Simulation summary

surface decomposition of CH₃CH(CH₃)CH₃* to CH₃C(CH₃)CH₃* + H* on the Al termination of NiAl(100); optB88-vdW//rev-vdW-DF2 (remark: not checked against measurements); reaction energy for separately adsorbed reactants and products: -0.48 eV
hydroxylated monoclinic ZrO₂(1̄11) with 2.3 terminal OH, 2.3 bridging OH and 2.3 H₂O per nm², reaction O-H* + SiH2(NEt2)2 → O-SiH2(NEt2)* + HNEt2 (first ligand exchange), slab model with a 1.33 nm² lateral cell; r²SCAN+rVV10 (remark: not checked against measurements); adsorption energy of the reactant before it reacts (negative values mean binding): -1.10 eV; reaction energy from separated reactants to separated products: -0.99 eV; best-site reaction energy including product desorption, from separated reactants to separated products (best of the sites found): -1.33 eV; E(adsorbed products) − E(separated reactants), before desorption: -1.43 eV; energy of desorption of the gaseous product: 0.43 eV
reaction Ni(CH2CHCH2)(Cp)* → Ni(cyclo[CCHCHCHCH])(CH2CHCH2)* + H* on Ni/Si-terminated NiSi(111) precovered with 7.8 Ni per nm², slab area 1.16 × 10⁻¹⁴ cm² per cell; optB88-vdW//rev-vdW-DF2 (remark: the same calculation in rev-vdW-DF2 missed its lab check on clean surfaces' barriers; an adsorbed state may be short-lived); energy barrier for the surface reaction from the adsorbed initial state: 0.80 eV
amorphous Ga2O3, Ga atom (bonded to 4 O; 3.52 Å from the defect) at interstitial H (charge -1; as a hydroxyl; nearest metals Ga at 2.4 Å, Ga at 2.6 Å, Ga at 2.6 Å, Ga at 2.7 Å and Ga at 2.8 Å); LAK on r²SCAN geometries (remark: such values missed their lab check; a learned potential made the glass; metals trap two of the electrons; includes a lasting rearrangement of the glass); quadrupole interaction constant C_Q of the ⁷¹Ga nucleus: -17.9 MHz
Br-substituted a-Al₂O₃ (initially bare, 5.4 O nm⁻² replaced, 2 Br for each), periodic surface cell, 1.11 nm² in area; r²SCAN+rVV10 (remark: a rebuilt layer, which a real surface needn't reach; one patch of a glass that a learned potential made; the slab may be too thin); mean net atomic charge (Bader) of added Br with 1 Al neighbors: -0.79 e; mean Br-Al bond distance for added Br coordinated to 1 Al: 2.251 Å
hydroxylated m-HfO₂(1̄11) (2.3 terminal OH and 2.3 μ-OH per nm²), band of the antisymmetric Mo-F stretch of F bonded to Mo (one mode per cell) at the reacting site after the step O-H* + MoF6 → O-MoF5* + HF, computational cell 1.3 nm² in area; rev-vdW-DF2 (remark: other bonds also changed, which the equation doesn't show; the product may have lower forms); ⟨d⟩ of the stretching bonds: 1.855 Å
Sr-doped m-Hf₀.₅Zr₀.₅O₂ (P21/c), 6.25 cat% Sr, with 3.12% compensating O vacancies, epitaxial constraint: polar phase (111), biaxial strain 0%, orientation of lowest energy for this phase, 1 SQS, Hf₁₅Zr₁₅Sr₂O₆₂; r²SCAN+rVV10 (remark: not checked against measurements; the monoclinic phase is strongly distorted); ΔE vs. polar Pca21 film: 62.9 meV per formula unit
clean (111) face of In₂O₃ in the bixbyite structure, etch step *InCl2 + HCl(g) → *InCl2-Cl + H (on 1 O) (HCl splitting its H-Cl bond; once the site has reacted with 2 HCl), simulation box with 1.78 nm² in-plane area; RPBE//r²SCAN+rVV10 (remark: not checked against measurements; the reference surface relaxed to a lower form); ΔE_ads prior to reaction (< 0 when bound): -0.17 eV
nickel substituting for tungsten next to one hydrogen adatom in free-standing monolayer 2H-WSe₂; r²SCAN+rVV10 (remark: a lower bound, as the guest's own compounds aren't counted; not checked against measurements); formation energy when neutral (W-rich, with Ni from fcc Ni and H from H2 gas): 3.22 eV; formation energy when neutral (Se-rich, with Ni from fcc Ni and H from H2 gas): 1.60 eV
cubic zinc telluride (F4̄3m, cubic), substitutional Cd on the Zn site at the Zn-core 30° Shockley partial, Burgers vector 1/6⟨112⟩, line along ⟨110⟩, glide plane (111), core structure: glide set, unreconstructed, one defect per 17.3 Å of line; r²SCAN (remark: this method missed its lab check in Si); segregation energy to the dislocation for charge state 0, sign chosen so that positive means attraction: 0.11 eV
monoclinic HfO2(010) between W(110) electrodes with 5.6 more O per nm², interstitial H (3.3 Å into the electrode from the electrode's outer plane; nearest its centre are H at 0.0 Å, W at 1.8 Å and W at 1.8 Å) in a stack; PBEsol on r²SCAN geometries (remark: atoms' shifts narrowly missed their lab check; one small model of the interface); defect-induced initial-state W 4f binding-energy shift averaged over 3 atoms 1.8 Å from the defect center: 0.10 eV; initial-state W 4f XPS shift produced by the defect at a single atomic site 1.9 Å from its center: 0.11 eV; defect-induced initial-state W 4f binding-energy shift averaged over 2 atoms 2.8 Å from the defect center: 0.05 eV; defect-induced initial-state W 4f binding-energy shift averaged over 2 atoms 2.9 Å from the defect center: 0.05 eV; defect-induced initial-state W 4f binding-energy shift averaged over 4 atoms 3.6 Å from the defect center: 0.02 eV; defect-induced initial-state W 4f binding-energy shift averaged over 4 atoms 3.7 Å from the defect center: 0.02 eV
clean diamond(001)-2×1, neutral Si atom on C's site, 1.01 nm² cell; HSE06-D3(BJ)//r²SCAN+rVV10 (remark: r2SCAN+rVV10 missed its lab check; its electronic state is in doubt); segregation energy from the ninth to the third atomic layer (between the dimer rows), negative if favourable: -2.04 eV